At the ωB97M-V//r2SCAN+rVV10 level, the reaction O-H* + AlMe3 → O-AlMe2* + CH4 (first ligand exchange) on Si0.5Ge0.5(100), with OH on each dimer's Si and H on its Ge, on alternate sides of the row (1.22 nm² cell) (remark: r2SCAN+rVV10 missed its lab check on barriers; one random arrangement of the alloy) shows an activation energy from the adsorbed state of 0.75 eV, an ETS relative to separated reactants of -0.67 eV and a reverse barrier from the adsorbed products of 1.64 eV.